compound	space group	case	theory	remark	result
SnPdRhHf	F-43m, cubic	neutral antisite Sn on the Rh sublattice, supercell size: 32 atoms, reference: pure elements	SevenNet-l3i5 (machine-learned potential)	-	formation energy E_f 1.47 eV
Co5WTa6	Immm, orthorhombic	-	MACE-MPA-0 (machine-learned potential)	not the ground state	Γ-point frequency of the computational cell's topmost phonon branch 189.4 cm-1
In2SiS	P-4m2, tetragonal	-	AFQMC	-	cohesive energy per atom 3.454 eV atom⁻¹
MgPt2Zn2Ga2	R-3m	(11-20) surface, 8.6 Å film	DFT-HSE06	-	mean density of states in a window of roughly ±0.2 eV centred on E_F 0.278 states/eV per atom